rhombohedral RuCO3 [R-3c] was studied in DFT (r2SCAN), where its ρ equals 5.74 g/cm3, its formation energy ΔEcp relative to the most competing phases equals 161 meV per atom and its cohesive energy per atom equals 5.50 eV per atom.
Within DFT (r2SCAN), RbAlMo2O8 [P-3] is found to have a ρ of 3.63 g/cm3 and a cohesive energy per atom of 5.64 eV per atom.
monoclinic Ag3InF6 [P21/c] was studied in DFT (r2SCAN), where its ρ equals 6.20 g/cm3, its formation energy ΔEcp relative to the most competing phases equals 11 meV per atom and its cohesive energy per atom equals 3.45 eV per atom.
monoclinic Pb2UO5 [P2/m] was studied in DFT (r2SCAN), where its ρ equals 9.34 g/cm3, its formation energy ΔEcp relative to the most competing phases equals 82 meV per atom and its cohesive energy per atom equals 5.41 eV per atom.
Within DFT (r2SCAN), In3Zr4N3 [R-3m] is found to have a ρ of 7.52 g/cm3, a cohesive energy per atom of 5.68 eV per atom and a D(EF) of 0.27 per eV per atom.
Within DFT (r2SCAN), triclinic Zn3(PO4)2 [P-1] is found to have a ρ of 4.41 g/cm3, a formation energy ΔEcp relative to the most competing phases of 14 meV per atom and a cohesive energy per atom of 4.70 eV per atom. As measured, Zn3(PO4)2 (monoclinic) has a density of 4 g/cm³ (288 K).
Within DFT (r2SCAN), nitratine (NaNO3) [R-3c] is found to have a ρ of 2.33 g/cm3, a formation energy ΔEcp relative to the most competing phases of -252 meV per atom and a cohesive energy per atom of 3.86 eV per atom. In experiments on it, the density is 2260 kg/m³ (solid) and the cohesive energy is 1795.4 kJ/mol (enthalpy of atomisation at 298.15 K).
α-PtO2 [P-3m1] was studied in r2SCAN+rVV10, where its ρ equals 11.10 g/cm3, its formation energy ΔEcp relative to the most competing phases equals 69 meV per atom and its cohesive energy per atom equals 4.54 eV per atom. As measured, it has a density of 10.2 g/cm³.
rhombohedral Na2ZrCl6 [R-3] was studied in r2SCAN+rVV10, where its ρ equals 2.53 g/cm3, its formation energy ΔEcp relative to the most competing phases equals -23 meV per atom and its cohesive energy per atom equals 3.97 eV per atom. When Na2ZrCl6 (P-3m1) is measured, the density is 2.43 g/cm³ (298 K).
Within DFT (r2SCAN), MnP-type FeP (no spin) is found to have a ρ of 6.52 g/cm3, a cohesive energy per atom of 4.40 eV per atom and a D(EF) of 0.859 per eV per atom. Experimentally, FeP (MnP type, Pnma) has a density of 6.07 g/cm³ (298 K).
tetragonal CuBe2AlTe4 [P-42m] was studied in r2SCAN+rVV10, where its ρ equals 5.20 g/cm3, its formation energy ΔEcp relative to the most competing phases equals 22 meV per atom and its cohesive energy per atom equals 3.62 eV per atom.
Within DFT (r2SCAN), orthorhombic LaCd3P3 [Pnma] is found to have a ρ of 5.83 g/cm3, a formation energy ΔEcp relative to the most competing phases of 58 meV per atom and a cohesive energy per atom of 3.09 eV per atom.
Within DFT (r2SCAN), cubic ordered Sr0.25Ca0.75O [Pm-3m] is found to have a ρ of 3.83 g/cm3, a formation energy ΔEcp relative to the most competing phases of 45 meV per atom and a cohesive energy per atom of 5.54 eV per atom.
Within DFT (PBE), trigonal Zr5Al2C6 [P-3m1] is found to have a ρ of 5.62 g/cm3, a formation energy ΔEcp relative to the most competing phases of 45 meV per atom, a cohesive energy per atom of 7.20 eV per atom and a D(EF) of 0.15 per eV per atom.
Within DFT (r2SCAN), orthorhombic Fe3CdAlB3 [Cmcm] is found to have a ρ of 6.97 g/cm3, a formation energy ΔEcp relative to the most competing phases of 64 meV per atom, a cohesive energy per atom of 4.85 eV per atom and a D(EF) of 0.19 per eV per atom.
Within DFT (r2SCAN), tetragonal UMg2Ru2 [I4/mmm] is found to have a ρ of 8.95 g/cm3, a formation energy ΔEcp relative to the most competing phases of 59 meV per atom, a cohesive energy per atom of 4.50 eV per atom and a D(EF) of 0.63 per eV per atom.